Computed values

| Compound | Space group | Case | Method | Remark | Result |
|---|---|---|---|---|---|
| Si(111), with one F on each top Si atom | - | etch step (*Si)3Si• + NF3(g) → (*Si)3SiF + NF2(g) (the dangling bond taking F from NF3), 1.15 nm² cell | transition-state theory on HSE06-D3(BJ)//r²SCAN+rVV10 with a ωB97M-V cluster correction | r2SCAN+rVV10 missed its lab check on barriers; semilocal DFT tends to lower or remove radicals' barriers | common logarithm of the reaction frequency per free site in s⁻¹ at 25 °C, gas supplied at 1 Torr -2.2; common logarithm of the reaction frequency per free site in s⁻¹ at 250 °C, gas supplied at 1 Torr 0.0; common logarithm of the reaction frequency per free site in s⁻¹ at 600 °C, gas supplied at 1 Torr 1.4; log10 k (k in s⁻¹) at 25 °C, starting from the adsorbed state 6.7 |
| amorphous mixed oxide of indium, gallium and zinc in the atomic proportions 1:4:1 | - | Ga atom (bonded to 4 O; 3.40 Å from the defect) at an O vacancy (charge 0; the missing O was bonded to 1 In and 2 Ga; nearest metals In at 1.1 Å, Ga at 1.5 Å, Ga at 3.2 Å, Ga at 3.3 Å and Ga at 3.4 Å) | HSE06 on r²SCAN geometries | such values missed their lab check; a learned potential made the glass; includes a lasting rearrangement of the glass | ⁷¹Ga NMR quadrupolar coupling parameter C_Q 17.2 MHz |
| amorphous InGaZnO4 generated with a cooling rate of 3 K/ps | - | O atom (bonded to 2 In, 1 Ga and 1 Zn; 3.45 Å from the defect) at an O vacancy holding one H (charge +1; as H on metal; the missing O was bonded to 1 Ga and 3 Zn; nearest metals Ga at 1.8 Å, Zn at 1.9 Å, Zn at 2.9 Å, Zn at 3.1 Å and Ga at 3.3 Å) | r2SCAN meta-GGA | such values missed their lab check; a learned potential made the glass; includes a lasting rearrangement of the glass; the sign means little, as η is near 1 | nuclear quadrupole coupling constant C_Q of ¹⁷O 2.23 MHz; quadrupole asymmetry parameter η 0.94 |
| Mo(110) with one Mo atom 4.4 Å below the surface replaced by Zn | - | - | r²SCAN+rVV10 on rescaled rev-vdW-DF2 geometries | the same calculation in rev-vdW-DF2 missed its lab check on pure metals | substitution energy E_sub (Zn on the Mo site, elemental solid reference states) 0.51 eV |
| amorphous In-Ga-Zn oxide (In:Ga:Zn = 5:1:3) | - | In atom (neighbours O at 2.07, 2.16, 2.19, 2.27 and 2.32 Å; nearest metal Zn at 2.94 Å; 1.99 Å from the defect) at an O vacancy (charge +1; the missing O was bonded to 4 In; nearest metals In at 2.0 Å, In at 2.0 Å, In at 2.3 Å, In at 3.6 Å and In at 3.7 Å) | LAK on r²SCAN geometries | not checked against measurements; a learned potential made the glass; it may ionize in a larger cell; the isotropic part lacks core polarization; this form is never the stable one in HSE06 | isotropic hyperfine parameter a for In-115 1116 MHz; smallest-magnitude principal value of the ¹¹⁵In hyperfine tensor 1075 MHz; A_mid(¹¹⁵In) (hyperfine principal value of intermediate magnitude) 1078 MHz; ¹¹⁵In HFCC (largest-magnitude principal component) 1194 MHz |
| amorphous SiO2 with 4.1 OH/nm² | - | reaction O-H* + MoO2Cl2 → O-MoO2Cl* + HCl at a full inhibitor layer of acetic acid (bound by AcOH + OH* → C2H3O2* + H2O; 3.4 per nm²), 1.45 nm² cell | rev-vdW-DF2//r²SCAN+rVV10 | not checked against measurements; one patch of a glass that a learned potential made; the slab has a lower form | ΔE_TS (vs. separated reactants) 0.79 eV; activation barrier from the adsorbed state 1.40 eV; reaction energy before product desorption, relative to the separated reactants 0.14 eV; energy of the separated products relative to the separated reactants 0.49 eV |
| cubic carbon | Fd-3m | H interstitial, charge 0, D3d symmetry, local vibrational mode: the only one | r2SCAN meta-GGA | - | fraction of the mode's kinetic energy localized on the defect's H atom 0.98; vibration angle of the defect's H atom from a ⟨111⟩ direction 0 deg |
| gaseous AlH2(OH) | - | name: dihydrido(hydroxo)aluminium | r²SCAN-D4//ωB97X-D3(BJ) | not checked against measurements; the ion is at best metastable | AEA 0.22 eV; vertical detachment energy of the anion 0.92 eV |
| β-Si3N4(0001) with 6.0 NH2 and 6.0 NH per nm² | - | surface N atom (bonded to 2 H and Si, and to B of the adsorbate; donating an H bond to N; level with the adsorbate-free surface's top heavy atom) beside intact adsorbed BH3, coverage 0.67 per nm² | r²SCAN ΔSCF on r²SCAN+rVV10 geometries | its lab check passed, but had no case like this | E_B(N 1s) (adsorbate-free surface E_vac = 0, calibrated to one experimental line) 403.33 eV; N 1s BE shift from the substrate signal 2.91 eV; initial-state term of ΔE_B(N 1s) relative to the substrate line 2.00 eV; core-hole screening contribution to the N 1s BE shift relative to the substrate signal 0.91 eV |
| diamond-structure Ge (Fd-3m) in which N replaces 0.463% of the atoms (N_N = 2.0×10²⁰ cm⁻³) | - | periodic array of neutral dopants, at the undoped r2SCAN lattice, no spin-orbit coupling, conduction band edge taken at L | LAK on r²SCAN geometries | not checked against measurements | shift due to doping of the lowest-lying minority-spin state of the split conduction band minimum (CBM) -0.492 eV; spectral weight carried by the lowest level split from the bottom of the conduction band, for minority spin 10 %; doping-induced conduction-band-edge shift ΔE_c for the second-lowest split component (minority spin) -0.011 eV; minority-spin spectral weight of the second-lowest CBM sublevel 73 %; shift on doping of the third-lowest level into which the conduction band edge splits (minority spin) 0.217 eV; spectral weight of the third-lowest level into which the conduction band edge splits (minority spin) 14 % |
| gas-phase ion-pair dissociation e⁻ + AsClBr → AsCl⁺ + Br⁻ + e⁻ | - | - | PBE0-D3(BJ)//ωB97X-D3(BJ) | not checked against measurements | thermodynamic energy threshold E_thr at 0 K 8.43 eV |
| zincblende Ge0.5Si0.5 | F-43m | Na interstitial, ordered model, charge +1, no free-carrier scattering, 1e20 defects/cm³ | HSE06 (partly with r²SCAN force constants) + T-matrix and Boltzmann transport | the same calculation in r2SCAN missed its lab check on dopants that give free carriers; the real, disordered material conducts heat much less well | average rate of phonon scattering by defects at 0.5 THz 0.0035 ns⁻¹; average rate of phonon scattering by defects at 1 THz 0.062 ns⁻¹; average rate of phonon scattering by defects at 1.5 THz 0.37 ns⁻¹; average rate of phonon scattering by defects at 2 THz 1.6 ns⁻¹; average rate of phonon scattering by defects at 3 THz 33 ns⁻¹; average rate of phonon scattering by defects at 4 THz 71 ns⁻¹ |